Computed values

## monoclinic Ta₃W₂Mo (space group Pm), neutral Mo vacancy, 36-atom simulation cell, with respect to the elemental phases
HSE06 hybrid DFT results
remark: doubtful: it includes the strain energy of another functional's geometry
E_f: 4.43 eV

## rhombohedral ordered In₀.₅Ga₀.₅S₀.₇₅Se₀.₂₅ (space group R3m), neutral S vacancy (site 2 of 3), 32-atom simulation cell, with respect to the elemental phases
rVV10 results
E_f: 2.22 eV

## (110) tetragonal ordered Hf₀.₅Zr₀.₅O₂ surface (space group I4₁/amd), film 7.1 angstroms in thickness
r2SCAN meta-GGA results
conduction band minimum below the vacuum level: 1.83 eV

## (112̄0) trigonal HfTaCN surface (space group P3m1), film 6.2 angstroms in thickness
HSE06 hybrid DFT results
remark: doubtful: it includes the strain energy of another functional's geometry
γ_surf: 3.26 J/m2

## tetragonal MgPt₄PdSb (space group P4/mmm)
DFT-LDA results
DOS within ~0.4 eV of EF: 0.434 states/eV per atom

## (110) cubic PdAgZn₂ surface (space group Fm3̄m), film 10.8 angstroms in thickness
r2SCAN meta-GGA results
E_vac − EF: 4.58 eV

## tetragonal PbTiO₃ (space group P4mm), Pb-site Ga, dopant: Ga, 25%
mBJ results
net spin magnetisation per cell: 1 μ_B
largest atomic spin magnetic moment: 0.448 μ_B

## monoclinic Ba₂V₃O₉ (space group P2₁), vanadium-site Ta (site 2 of 3), 1 out of 6
DFT (PBEsol) results
net spin magnetisation per cell: 2 μ_B
largest atomic spin magnetic moment: 0.702 μ_B